When Al<sub>12</sub>Nb<sub>3</sub>Ti [Im-3m, No. 229] is calculated with DFT-r2SCAN, the density is 4.326 g/cm³, the mean distance to the nearest neighbour is 2.791 Å, the lattice constant a is 7.933 Å, the mean distance from Ti to its 12 nearest neighbours is 2.788 Å and the mean distance from Nb to its 12 nearest neighbours is 2.810 Å. We ran DFT-PBEsol on Mo<sub>3</sub>V [Immm, No. 71] (remark: without LO-TO splitting) and found that its highest zone-center phonon frequency is 289 cm⁻¹. When Cs2Bi2O5 [P1] is calculated with DFT-r2SCAN, the calculated widest gap near the Fermi level is 2.300 eV and the calculated gap between filled and empty levels is 2.300 eV. When Rb on the Ba site in rock-salt barium oxide (1/27 substitution) is calculated with DFT-r2SCAN, the substitution energy is 3.70 eV. We ran SevenNet-0 (machine-learned potential) on Mn<sub>4</sub>Nb<sub>5</sub>W [P4/mmm, No. 123] and found that its bulk modulus is 227 GPa. When K substituting for Sr (site 2 of 2) in Sr3ScTa2O9 [P-3m1] (1 in 6) is calculated with DFT-r2SCAN, the substitution energy is 0.61 eV. When AuInPd<sub>2</sub>Sc<sub>4</sub> [R-3m, No. 166] is calculated with DFT-PBEsol, the density of states within about 0.4 eV of the Fermi level is 0.805 states/eV per atom. When Sn on the Pt site in a sheet of platinum ditelluride (1/12 substitution) is calculated with WC (remark: doubtful: it includes the strain energy of another functional's geometry), the substitution energy is 0.15 eV.